| formula | space group | case | theory | remark | EA [eV] |
|---|---|---|---|---|---|
| Sn2PtS5Se | - | sheet | optB88-vdW | doubtful | 4.97 |
| Li4ZnN2 | R-3m | (11-20)-oriented surface, film 5.4 angstroms in thickness | DFT-LDA | - | 2.95 |